First-principles data

When the gas-phase reaction SiH2I2 → SiH2I + I is calculated with CCSD(T)//PBE0-D3(BJ) (remark: not checked against measurements), the enthalpy change for the reaction at 298 K is 296.9 kJ/mol. When the reaction Ru(tmm)(CO)3 → Ru(tmm)(CO)2* + CO (Ru(tmm)(CO)3 = tricarbonyl(trimethylenemethane)ruthenium) on amorphous InGaZnO4 surface with an OH density of 6.9 nm⁻² (1.16 nm² surface unit cell) is calculated with optB88-vdW//r²SCAN+rVV10 (remark: not checked against measurements; one patch of a glass that a learned potential made; the slab has a lower form), the ΔE, separated reactants → adsorbed products is 0.20 eV, the net reaction energy with reactants and products at infinite separation is 0.38 eV and the energy cost of desorbing the volatile by-product is 0.18 eV. We ran HSE06 on r²SCAN geometries on an O atom (bonded to 1 In, 1 Ga and 1 Zn at 1.80 to 2.14 Å) in amorphous mixed oxide of indium, gallium and zinc in the atomic proportions 4:2:3 (sample 6, generated by quenching, no defect introduced) (remark: such values missed their lab check; a learned potential made the glass) and found that its electric quadrupole coupling constant C_Q of the O-17 nucleus is 4.23 MHz. When an In atom (bonded to 5 O; 2.64 Å from the defect) at interstitial H (charge -1; as a hydroxyl; nearest metals In at 2.5 Å, Ga at 2.5 Å, In at 2.6 Å, In at 2.6 Å and In at 2.9 Å) in amorphous In-Ga oxide (In:Ga = 2:1) is calculated with r2SCAN (remark: such values missed their lab check, which had only other elements; a learned potential made the glass; it may ionize in a larger cell; metals trap two of the electrons, and in HSE06 such forms are almost never as stable as charge +1; includes a lasting rearrangement of the glass), the indium-115 quadrupolar coupling C_Q is -107 MHz and the electric-field-gradient (EFG) asymmetry η is 0.28. We ran DLPNO-CCSD(T)/CBS//B3LYP-D4 plus ωB97M-V/SMD solvation on the reaction Si(OH)3(CH3) + NH2OH → CH4 + Si(OH)3(ONH2) in aqueous solution (1 M undissociated species in pure water, implicit solvent only) (remark: checked against only a few measurements) and found that its reaction free energy at 25 °C is -87.3 kJ/mol. We ran LAK on r²SCAN geometries on an H atom (neighbours Zn at 1.75 Å (which has 5 O), Ga at 2.13 Å (4 O); nearest O at 2.22 and 2.32 Å) with the most spin in its sphere at interstitial H (charge 0; as H on metal; nearest metals Zn at 1.7 Å, Ga at 2.1 Å, Ga at 2.6 Å, Ga at 2.7 Å and Ga at 3.1 Å) in amorphous mixed oxide of indium, gallium and zinc in the atomic proportions 1:4:1 (remark: a learned potential made the glass; this form is never the stable one in HSE06) and found that its integrated s spin density within the atom's PAW sphere is 0.261 electrons. When iron on the silicon site in α-quartz SiO2 (charge -2, spin 2, about C2 symmetry, nucleus: O with 1 Si at 1.55 Å and 1 Fe at 1.95 Å, 1.95 Å from the atom with the most spin, mean of 2 alike) is calculated with HSE06, the Fermi contact hyperfine coupling a_iso of ¹⁷O is -9.64 MHz, the uniaxial hyperfine constant b of the oxygen-17 nucleus (A∥ = a + 2b) is -1.21 MHz, the ¹⁷O quadrupole coupling constant is -2.72 MHz, the EFG asymmetry (V_xx − V_yy)/V_zz is 0.52, the spin-up minus spin-down electron count in the atom's Voronoi cell is 0.063 electrons and the PAW-sphere s spin population of the atom is 0.004 electrons. We ran r²SCAN ΔSCF on r²SCAN+rVV10 geometries on an O atom (bonded to H and C; donating an H bond to O) of intact adsorbed hexafluoroacetylacetone (enol) on pristine (0001) facet of α-phase Al2O3 (θ = 0.73 nm⁻²) (remark: not checked against measurements; at best metastable, as a reacted form is lower; a bond of the surface opens) and found that its core-level O 1s binding-energy shift (relative to O bonded to H and C in gaseous Hhfac) is -1.70 eV, its initial-state part of the O 1s shift (relative to O bonded to H and C in gaseous Hhfac) is -0.95 eV and its final-state (screening) part of the O 1s shift (relative to O bonded to H and C in gaseous Hhfac) is -0.75 eV.